Calculations on an O atom (neighbours Ga at 1.85 Å (which has 4 O), Zn at 2.10 Å (4 O), Zn at 2.14 Å (5 O), In at 2.22 Å (4 O); 2.32 Å from the defect) at an O vacancy (charge 0; the missing O was bonded to 2 In, 1 Ga and 1 Zn; nearest metals In at 2.0 Å, In at 2.1 Å, Ga at 2.4 Å, Zn at 2.4 Å and In at 3.2 Å) in amorphous InGaZnO4 with LAK on r2SCAN geometries (remark: such values missed their lab check; a learned potential made the glass) yield a quadrupole coupling C_Q of ¹⁷O of -2.90 MHz and a field-gradient asymmetry η of 0.41.